| Compound | Symmetry | Functional | Remark | Magnetic moment [μB per atom] |
|---|---|---|---|---|
| jagüéite (Cu2Pd3Se4) | - | r²SCAN+rVV10 | - | 0.00 |
| SrAl2Sb2O7 | R32 | r²SCAN+rVV10 | - | 0.00 |
| Th5PSe4 | I4/mmm | r2SCAN | - | 0.00 |
| Ba4PtSn11O16 | Pm | r2SCAN | - | 0.00 |
| cubic Laves phase SrPd2 | Fd-3m | r2SCAN | - | 0.00 |
| NdMg5Sb4 | P-3m1 | r²SCAN+rVV10 | 4f moments left out | 0.00 |
| Ru3Ir7 | C2/m | r2SCAN | - | 0.00 |
| Si2Se | Pmmn | r²SCAN+D4 | - | 0.00 |
| FeCoB | Ima2 | r2SCAN | - | 1.24 |
| Sc4SnS2 | I41/amd | r²SCAN+rVV10 | - | 0.00 |
| VIn17Al18P36 | Pm | r²SCANh | the magnetic order is undecided | 0.03 |
| LaTiO2N | I212121 | r²SCANh | - | 0.00 |
| ordered MgSiSb1.5P0.5 | C2 | HSE06 | - | 0.00 |
| post-perovskite CaPtO3 | - | r2SCAN | - | 0.00 |
| Sr2Ni5Zn12 | R-3m | r2SCAN | - | 0.00 |
| CaNi9Si2 | I41/amd | r2SCAN | - | 0.00 |